rVV10 predicts that CaSe4Sn3 (space group Pm-3m) (remark: doubtful) has an alloy formation enthalpy from the Fm-3m parent compounds SnSe and CaSe of 1.970 meV/atom.
MACE-MPA-0+D3(BJ) (machine-learned potential) predicts that BiInS3 (space group Cmc2_1) has a volume of 27 A^3/atom.
GGA-PBEsol predicts that Al3PdRh2Zr3 (space group P-62m) has a compression modulus of 156 GPa.
vdW-DF-cx gives ClI5IrP3Rh2 (space group Cm) (remark: doubtful: it includes the strain energy of another functional's geometry) a formation energy per atom of -0.5 eV atom⁻¹.